Calculated properties

HSE06 hybrid DFT predicts that Au incorporated on the Al sublattice (next to 6 Al and 8 Ru) in Al3 Ru2 [I4/mmm] (1 in 15) has a mean density of states in a window of roughly ±0.4 eV centred on E_F of 0.188 states/eV per atom. optB88-vdW gives a neutral interstitial C atom in Ag6 Ba2 Sr1 [P-31m] (27-atom cell) a mean density of states in a window of roughly ±0.4 eV centred on E_F of 0.421 states/eV per atom. r2SCAN meta-GGA predicts that a neutral Ca vacancy (9-fold site) in Ca5Cu2In [Fmmm] (32-atom cell) has a mean density of states in a window of roughly ±0.4 eV centred on E_F of 0.615 states/eV per atom. OFR2 gives Ga substituting for Zn in Sr4Zn2AlSi5 [P-6m2] (1 in 6) (remark: doubtful: the cells may differ in a second way, such as a distortion that only some of them made, so their differences needn't come from the stated change) a mean density of states in a window of roughly ±0.4 eV centred on E_F of 0.369 states/eV per atom. vdW-DF3-opt1 predicts that a neutral vacant La site (site 1 of 3) in La5 Sb1 Si2 [Fmmm] (32-atom cell) (remark: doubtful: the cells may differ in a second way, such as a distortion that only some of them made, so their differences needn't come from the stated change) has a mean density of states in a window of roughly ±0.4 eV centred on E_F of 1.165 states/eV per atom. r2SCAN+rVV10 gives La incorporated on the Sr sublattice in Ni4 Sb4 Sr3 [I-42m] (1 in 9) a mean density of states in a window of roughly ±0.4 eV centred on E_F of 0.630 states/eV per atom. DFT (PBEsol) gives Fe12Co3Ni [Pm-3m] a mean density of states in a window of roughly ±0.4 eV centred on E_F of 0.830 states/eV per atom, an electron spin polarization in an energy window around E_F of -14.99 %, a maximum site-projected spin moment of 2.559 μ_B, a magneto-crystalline anisotropy energy per atom (positive values indicate an easy axis) of 0.000 meV atom⁻¹, a K_MCA (> 0 for an easy axis) of 0.000 MJ/m³ and an element-resolved orbital moment for the most magnetic element of 0.046 μ_B. HSEsol predicts that a neutral Y-on-Ru antisite in YRuPdSi2 [I-4m2] (25-atom cell) has a mean density of states in a window of roughly ±0.4 eV centred on E_F of 0.269 states/eV per atom. DFT (PBEsol) gives Cu2 Ir1 Ni1 Sc4 [R-3m] a mean density of states in a window of roughly ±0.4 eV centred on E_F of 0.674 states/eV per atom. DFT (PBEsol) predicts that a neutral Ni antisite on the Zr site in Ni4 Si2 Zr3 [P31m] (27-atom cell) has a mean density of states in a window of roughly ±0.4 eV centred on E_F of 0.767 states/eV per atom. DFT-LDA gives Ba1 P2 Zr1 [C2/m] a mean density of states in a window of roughly ±0.4 eV centred on E_F of 0.240 states/eV per atom. DFT-LDA gives a neutral vacant La site (13-fold site) in La3 O1 Zn1 [Imma] (30-atom cell) (remark: doubtful: a label or description may not fit the structure that was computed) a mean density of states in a window of roughly ±0.4 eV centred on E_F of 0.767 states/eV per atom.